crystal & space group & case & method & total spin moment per cell [μB] & maximum local spin moment [μB] \\
\hline
alpha-La$_2$W$_2$O$_9$ & - & K$_{W}$ (5-fold site), 1 in 4 & DFT-PBEsol & 5 & 0.981 \\
cubic ZrV$_2$O$_7$ & Pa-3, #205 & Lu$_{Zr}$, 1 in 4 & DFT (r2SCAN) & 1 & 0.061 \\